clean TiN(100) surface, surface Ti atom (bonded to 5 N, and to Cl of the adsorbate; 0.1 Å below the adsorbate-free surface's top heavy atom; one of 2 alike) beside intact adsorbed HfCp2Cl2, adsorbed at a surface density of 0.86 × 10¹⁴ per cm²; r²SCAN+rVV10; shortest bond length Ti-N: 2.06 Å; longest bond length Ti-N: 2.13 Å; bond length Ti-Cl (to the adsorbate): 2.68 Å